compound & space group & system & method & remark & result \\
\hline
hydrogen-terminated Si$_{0.5}$Ge$_{0.5}$ (100)-(2×1) with singly capped dimer atoms, modified by adding 3.3 × 10¹⁴ cm⁻² of HCl & - & recoil ejection of H from the surface, outward normal impulse on the hydrogen atom, bound to 1 surface germanium atom and recessed 2.10 Å from the highest atom, recoil energy 3.337 eV, one trajectory in a 1.22 nm² cell at 0 K & r2SCAN molecular dynamics & - & gain in potential energy (at 2.26 fs) 1.03 eV; gain in potential energy (at 5.26 fs) 2.31 eV; gain in potential energy (at 9.77 fs) 2.83 eV; gain in potential energy (at 16.15 fs) 3.05 eV; gain in potential energy (at 24.37 fs) 3.13 eV \\
transition state for diffusion of F into the Ru/Si-terminated CsCl-type RuSi(110) surface & - & the most weakly bound atom of an adsorbed layer of 5.5 F atoms/nm² (4 per cell), with the others left on the surface, between its most stable site on the surface and that 2.15 to 4.3 Å deep & rev-vdW-DF2 & the saddle leads to a state with a displaced host atom; the saddle leads to a state with another adatom moved & largest displacement of a host atom (in the cell, from all its F atoms together) 2.10 Å; strain energy of the host lattice (in the cell, from all its F atoms together) 4.92 eV \\
reaction Br2 + AlCl2(SbH2)(H2O) → SbH2Br + AlBrCl2(H2O) in aqueous solution & - & 1 M in pure H2O, no dissociation, no explicit solvent waters & ωB97M-V/SMD//B3LYP-D4 & checked against only a few measurements & Gibbs energy of reaction at 25 °C -296.6 kJ/mol; electronic energy of reaction -294.6 kJ/mol \\
Ti$_3$SiC$_2$ & P6$_3$/mmc, hexagonal & H$_{i}$ migration, highest-energy transition state of (001) in-plane migration, H with 2 Si and 1 Ti neighbors & r2SCAN & rough, from a coarse k-mesh & relaxation volume 1.8 Å³ \\
InGaZnO4 & P2/m & N on O's site next to a vacancy of In, Ga and Zn ordered in rows, charge -1, spin 1/2, on the In site with 6 O at a mean 2.19 Å and the O site with 1 Ga and 3 In at a mean 2.15 Å, about C1 symmetry, nucleus: N with 1 O at 1.35 Å, 1 Ga at 2.00 Å and 1 In at 2.23 Å, part of the defect and with the most spin & HSE06 & this charge is never the stable one; the sign means little, as η is near 1 & quadrupole coupling eQVzz/h of ¹⁴N -4.71 MHz; field-gradient asymmetry η 0.90 \\
amorphous Ga2O3 & - & O atom (bonded to 3 Ga; 2.64 Å from the defect) at an O vacancy holding two H (charge +2; as one H on metal and a hydroxyl; the missing O was bonded to 3 Ga; nearest metals Ga at 1.7 Å, Ga at 2.1 Å, Ga at 2.9 Å, Ga at 3.3 Å and Ga at 3.4 Å) & r2SCAN & not checked against measurements; a learned potential made the glass; without the cell's charged background, about 0.2 eV higher per unit of positive charge; with the core hole its sign may differ & initial-state O 1s binding-energy shift (relative to its element's mean in the defect-free film) 0.20 eV; initial-state O 1s binding-energy shift (relative to the same atom without the defect) 0.41 eV \\
Co(acac)2 adsorbed on Si-terminated CoSi2(111) precovered with 2.7 N(CH3)2 per nm² & - & 1.49 nm² cell, acac: acetylacetonate & rev-vdW-DF2 & this method missed its lab check on clean surfaces & adsorption energy (negative if bound) -1.57 eV; change in adsorption energy from the clean surface (positive if weaker) 0.41 eV \\
2×1-reconstructed clean Si(001) surface at +3.0% biaxial in-plane strain & - & neutral N atom on Si's site, surface cell area 2.51 nm² & r2SCAN+rVV10 & a bare dimer is flat rather than buckled in some state; a structure isn't fully relaxed; includes a rearrangement of the surface; on this stretched face a flat dimer may be lower & mean length of the N atom's bonds to the host (in the top atomic layer) 1.83 Å; mean length of the N atom's bonds to the host (in the fourth atomic layer (between the dimer rows)) 1.85 Å; mean length of the N atom's bonds to the host (in the fourth atomic layer (under a dimer row)) 1.83 Å \\
clean TiO$_2$(110) surface of rutile & - & reaction TiCl4 → TiCl3* + Cl* (dissociative adsorption), surface cell area 1.15 nm² & RPBE//r2SCAN+rVV10 & not checked against measurements; sensitive to the slab's thickness & adsorption energy before reaction (negative if bound) 0.40 eV; reaction energy (from the separated reactants to the product) -0.27 eV; reaction energy (from the separated reactants to the product, at the best site found) -0.32 eV \\
splitting of Hf(NH$_3$)I$_3$* into HfI$_3$* + NH$_3$* on the mixed hafnium/nitrogen-terminated HfN(100) surface & - & - & RPBE//rev-vdW-DF2 & - & activation barrier from the adsorbed reactant 0.71 eV \\
Y/Cl co-substituted polar orthorhombic ZrO$_2$, Y at 3.12% of the cation sublattice and Cl at 1.56% of the anion sublattice & - & unstressed, disorder represented by a single Zr$_{31}$YO$_{63}$Cl quasirandom cell & r2SCAN & not checked against measurements & lattice constant a 5.310 Å; lattice constant b 5.099 Å; lattice constant c 5.117 Å \\
cubic diamond (C) & - & substitutional Pd impurity (Pd$_{C}$), charge 0, spin 1, about C3v symmetry, nucleus: C with 4 C at 1.51 to 1.56 Å and 1 Pd at 2.49 Å, 2.49 Å from the atom with the most spin, mean of 3 alike & HSE06 & - & isotropic ¹³C hyperfine coupling a -7.03 MHz; axial ¹³C hyperfine coupling b (A∥ = a + 2b) 0.39 MHz; net spin on the atom (in its Voronoi cell) -0.004 electrons; net s spin on the atom (in its PAW sphere) -0.002 electrons; net p spin on the atom (in its PAW sphere) -0.009 electrons \\
product complex of the gas-phase reaction Al(CH3CH(CH3)O)(CH3)2 + SiF(OSiH3)3 → Al(CH3CH(CH3)O)(CH3)F + Si(CH3)(OSiH3)3 & - & singlet; second reactant: a molecular model of a fluoride; surface modeled: silica & r2SCAN-D4//ωB97X-D3(BJ) & not checked against measurements & enthalpy at 298 K relative to the separated reactants -156.7 kJ/mol \\
splitting of Si(OSiH$_3$)(OH)$_2$-OH (model cluster for SiO$_2$) at its Si–O bond by aqueous HF with two etchant molecules taking part & - & with 3 extra water molecules treated explicitly, 1 mol L⁻¹ preassembled etchant, via an associative pathway & ωB97M-V/SMD//B3LYP-D4 & this method missed its lab check & electronic energy of the third transition state relative to the separated reactants (Si-O breaks and H transfer) -38.4 kJ/mol; electronic energy of the product complex relative to the separated reactants -62.9 kJ/mol \\
monoclinic HfO2 & P21/c & S on O's site next to Sc on Hf's site, charge -1, on the O site with 3 Hf at 2.04 to 2.14 Å & r2SCAN & - & Bader charge of Hf (one atom 3.9 Å from the defect's centre) 2.64 e; Bader charge of O (one atom 4.8 Å from the defect's centre) -1.29 e \\
arsenic incorporated at one Al lattice site 2.9 Å beneath the NiAl(100) surface (Al-terminated) & - & - & r2SCAN+rVV10 on rescaled rev-vdW-DF2 geometries & the same calculation in rev-vdW-DF2 missed its lab check on pure metals; reference state: run without spin, though it may be magnetic & segregation energy (from the like site 5.7 Å deep, negative if this site is favored) 0.08 eV \\
gas-phase dissociative ionization e⁻ + Ga(NMe2)3 → Ga(NMe2)2 + NMe2⁺ (rearranged) + 2 e⁻ & - & - & ωB97M-V//ωB97X-D3(BJ) & not checked against measurements & thermochemical threshold energy at 0 K 8.93 eV \\
S at the (10-13)[1-210] symmetric tilt grain boundary in hcp Ru & - & 1.5 solute atoms per nm² & r2SCAN & this method missed its lab check & segregation energy from its most stable site in bulk Ru (negative if bound) (most stable site) -1.39 eV \\
gas-phase dissociative ionization e⁻ + Si(OMe)3(Me-amd) → Si(OMe)3 + Me-amd⁺ (rearranged) + 2 e⁻ & - & Me-amd: N,N'-dimethylacetamidinato & r2SCAN-D4//ωB97X-D3(BJ) & not checked against measurements & thermochemical threshold energy at 0 K 12.29 eV \\
amorphous In-Ga-Zn oxide (In:Ga:Zn = 1:1:2) & - & Zn atom (neighbours O at 1.99, 2.00 and 2.01 Å; H at 1.60 Å; nearest metal Zn at 2.66 Å; 1.6 Å from the defect) at interstitial H (charge -1; as H on metal; nearest metals Zn at 1.6 Å, Zn at 1.9 Å, Ga at 2.5 Å, Zn at 2.6 Å and Ga at 3.0 Å) & r2SCAN & such values missed their lab check; a learned potential made the glass; usually not the lowest form at this charge & quadrupole coupling C_Q of ⁶⁷Zn -16.0 MHz; field-gradient asymmetry η 0.71 \\
a-InGaZnO (In:Ga:Zn = 3:1:2) & - & O atom (neighbours Zn at 1.94 Å (which has 4 O), In at 2.16 Å (6 O), In at 2.33 Å (6 O), In at 2.34 Å (5 O)), non-defective cell, melt-quench realization 7, spectrum broadened by 1 eV, photon energies calibrated using the experimental ZnO peak & r2SCAN with a full core hole & not checked against measurements; a learned potential made the glass & peak cross-section of the O K-edge absorption (1st of 2 peaks) 0.97 Mb; peak cross-section of the O K-edge absorption (2nd of 2 peaks) 0.89 Mb \\
one V atom on free-standing monolayer GaS with one S vacancy in the upper face & - & - & rev-vdW-DF2 on r2SCAN+rVV10 geometries & the same calculation in r2SCAN+rVV10 missed its lab check & binding energy (at its deepest site, against the free atom, positive if bound) 4.43 eV; energy relative to the free atom (at the transition state for passing through) -1.67 eV; energy relative to an adatom on the pristine sheet (at its deepest site) -2.48 eV; energy relative to an adatom on the pristine sheet (at the transition state for passing through) 0.29 eV \\
overall reaction TiCl$_4$(g) + 8 SiH$_2$I$_2$(g) = TiSi$_2$(s) + 4 SiI$_4$(g) + 2 SiCl$_2$(g) + 8 H$_2$(g) & - & - & ωB97M(2) with measured sublimation enthalpies and rev-vdW-DF2's formation energy of the solid & the same calculation in ωB97M-V missed its lab check & reaction enthalpy at 298 K 2.06 eV \\
Al$_3$O$_3$N in non-crystalline form & - & one Kr atom, lowest-energy interstitial site of one cell, centre 1.05 Å from the nearest pristine host atom, shortest contact with the host Kr···Al 2.58 Å, static configuration & r2SCAN+rVV10 & a learned potential made the glass; bonds of the glass change & Bader charge of Kr -0.04 e; largest displacement of an atom of the glass 2.09 Å; strain energy of the glass 1.26 eV; strain energy that stays once the gas is removed 1.06 eV \\
aqueous oxidation of the Ge-Ge bond of Ge(OH)2-Ge on an edge of a ten-atom cage cut from germanium and capped with H, as on a (100) face (a cluster model of germanium) by H2O2 & - & one-step oxidation, [etchant] = 1 M, 3 extra explicit H2O & r2SCAN-D4/SMD//B3LYP-D4 & this method missed its lab check & Gibbs energy of the reactant complex relative to the separated reactants (25 °C) 4.0 kJ/mol; Gibbs energy of the transition state relative to the separated reactants (2 Ge-O bonds form, Ge-Ge breaks and O-O breaks, 25 °C) 85.8 kJ/mol; Gibbs energy of the product complex relative to the separated reactants (25 °C) -354.5 kJ/mol \\
model 2 of an amorphous SiO$_2$ film on amorphous InGaZnO$_4$ & - & Zn atom (bonded to 4 O at 1.95 to 2.17 Å; 4.5 Å from the defect's centre; 0.9 Å into the amorphous InGaZnO4 from the interface) at an O vacancy with 2 N in place of 2 O beside it (charge +5; spin moment 1 μB; 4.0 Å into the amorphous InGaZnO4 from the interface) in a stack & r2SCAN ΔSCF on HSE06 geometries & atoms' shifts narrowly missed their lab check; one small model of the interface; the mean of any spin-split line; includes a wider rearrangement of the stack; an unsure alignment; atoms move off their sites; the defect has rebonded away from its first site & core-level Zn 2p binding-energy shift (relative to the mean line inside the amorphous InGaZnO4 without the defect) 1.69 eV \\
clean AlN(10-10) & - & ordered monolayer of the carboxylic acid C19H38O2 (R-COOH → RCOO* + H*, R = octadecyl, H* on a surface anion), grafting density 4.32 molecules/nm², 2 per simulation cell & rev-vdW-DF2 & this kind of calculation missed its lab check; such changes were mostly too negative & change in work function on coating (the step in the vacuum level, with no band bending) -0.65 eV \\
Si & Fd-3m, cubic & ordered substitutional alloy with Te occupying 1/16 of the Si sites, charge-neutral Si$_{15}$Te cell with R3m symmetry, sheared on the (111) plane in the [11-2] direction, remaining stresses relaxed to zero & PBEsol & the structure may change to another form before the highest stress; the cell distorts with no load, and only one orientation of that was followed; a metastable form, as the cell has a lower one with no load & true shear stress (at 31.9% shear strain) 4.85 GPa; true shear stress (at 35.4% shear strain) 4.91 GPa; true shear stress (at 37.4% shear strain) 4.93 GPa; true shear stress (at 38.9% shear strain) 4.91 GPa; true shear stress (at 40.7% shear strain) 4.75 GPa; true shear stress (at 42.4% shear strain) 4.58 GPa \\
Mn_i (intralayer) in free-standing monolayer 2H-MoTe$_2$ & - & - & rev-vdW-DF2 & such values missed their lab check & transition level above valence band (0/-1) 1.29 eV; transition level below conduction band (0/-1) -0.18 eV; transition level relative to the vacuum level (0/-1) -3.79 eV \\
an O vacancy near the interface of SiO2 on the polar faces of 4H-SiC & - & 5.6 Å into the amorphous SiO2 from interface 2, the C face, (000-1), of 4H-SiC against SiO2, total charge 0, reaction: Si-Si + a free H atom → Si• + H-Si, or a bridge of H & LC-ωPBE & one path at one site in one model; not checked against measurements & energy of the initial state relative to the neutral site alone and a free H atom 0.05 eV; energy of the transition state relative to the neutral site alone and a free H atom 0.22 eV; energy of the final state relative to the neutral site alone and a free H atom -1.05 eV \\
Rh(hfac)(CO)$_2$ + CH$_4$ → RhH(hfac)(CH$_3$)(CO)$_2$ (gas phase, oxidative addition) & - & hfac: hexafluoroacetylacetonate & ωB97X-D3(BJ) & - & activation entropy at 298 K and 1 bar (from separated reactants, singlet path) -118.6 J/(mol K); zero-point contribution to the activation enthalpy (from separated reactants, singlet path) -4.5 kJ/mol \\
GaN & - & Mn–vacancy defect pair (Mn$_{Ga}$–V$_{Ga}$), charge +2, spin 5/2, about Cs symmetry, nucleus: Ga with 4 N at 1.93 to 1.94 Å, 5.57 Å from the atom with the most spin, mean of 2 alike & DD-PBE0 on HSE06 geometries & a state with opposed spins is lower; the ground state is unsure; the isotropic part lacks core polarization & isotropic ⁶⁹Ga hyperfine coupling a -20.5 MHz; axial ⁶⁹Ga hyperfine coupling b (A∥ = a + 2b) -0.28 MHz \\